First-principles data

With r²SCAN+rVV10//rev-vdW-DF2, we obtain for SiFN(CH3)2(a) → N(CH3)2(a) + SiF(a) at the Si-terminated Mo5Si3(110) surface (remark: not checked against measurements) a reaction energy with each species adsorbed separately of -0.18 eV.
Calculations on the gas-phase dissociative ionization e⁻ + Sn(tBu)(NMe2) → Sn(tBu) + NMe2⁺ (rearranged) + 2 e⁻ with B2GP-PLYP-D3(BJ)//ωB97X-D3(BJ) (remark: not checked against measurements) yield a thermochemical reaction threshold ΔE(0 K) of 8.45 eV.
Calculations on a Ga dopant on an In site in ordered In0.5Al0.5P in P-4m2 with r²SCAN with HSE06 band edges yield a single stable charge state of the dopant of 0.00 e.
With collision-limit rate theory on CCSD(T)//ωB97X-D3(BJ), we obtain for the reaction of InF3 with CH3CH2OH to form In(CH3CH2O)F2 and HF in the gas phase (remark: the same calculation in ωB97M-V missed its lab check on rates; no saddle was found, and the real rate may be far lower; the pair may be trapped as a complex) an upper-bound log₁₀[k_∞(100 °C)/(cm³ molec⁻¹ s⁻¹)] of -11.1, an upper-bound log₁₀[k_∞(200 °C)/(cm³ molec⁻¹ s⁻¹)] of -10.9, an upper-bound log₁₀[k_∞(300 °C)/(cm³ molec⁻¹ s⁻¹)] of -10.8 and an upper-bound log₁₀[k_∞(400 °C)/(cm³ molec⁻¹ s⁻¹)] of -10.6.